CaRh2GeP [I4mm]; r2SCAN meta-GGA; shear modulus G: 67.1 GPa; elastic modulus (E): 170 GPa; Poisson's ratio ν: 0.27; volumetric mass density: 6.93 g cm⁻³; K: 122 GPa; universal anisotropy: 0.29
MnFe6Al5 [Cmmm]; r2SCAN meta-GGA; ρ × λ (worst axis): 43.6 ×10⁻¹⁶ Ω m²